Computed values

- amorphous In-Ga-Zn-O (In:Ga:Zn = 4:1:1), In atom (bonded to 6 O; 3.07 Å from the defect) at an O vacancy holding one H (charge -1; as H on metal; the missing O was bonded to 3 In; nearest metals In at 1.4 Å, In at 2.2 Å, In at 2.6 Å, In at 3.6 Å and Ga at 3.8 Å): DFT (r2SCAN) (remark: not checked against measurements; a learned potential made the glass; metals trap two of the electrons, and in HSE06 such forms are almost never as stable as charge +1; includes a lasting rearrangement of the glass; without the cell's charged background, about 0.2 eV higher per unit of positive charge; with the core hole its sign may differ) initial-state In 1s binding-energy shift (relative to its element's mean in the defect-free film) 0.17 eV, initial-state In 1s binding-energy shift (relative to the same atom without the defect) -0.30 eV
- the gas-phase dissociative ionization e⁻ + La(NH2)(NMe2)2 → La(NMe2)2⁺ + NH2 + 2 e⁻: B2GP-PLYP-D3(BJ)//ωB97X-D3(BJ) (remark: not checked against measurements) thermochemical threshold energy at 0 K 8.55 eV
- θ-aluminum oxide in C2/m, Hf(Al), q = 0, S = 1/2, 6-fold coordinated Al site with a mean O–Al distance of 1.93 Å, approximate Cs symmetry: PBEsol on HSE06 geometries net spin on all the Al atoms 0.25 electrons, net spin on all the Hf atoms 0.36 electrons, net spin on all the O atoms 0.39 electrons
- calcium-doped wurtzite ZnO (25% of cation sites), (0001) film, +3% biaxial strain, one Zn36Ca12O48 SQS, single-domain: DFT (LDA) (remark: not checked against measurements) piezoelectric constant e33 2.11 C/m², piezoelectric constant e31 -0.46 C/m², piezoelectric constant e15 -0.31 C/m², piezoelectric constant e31,f of a clamped film -2.14 C/m²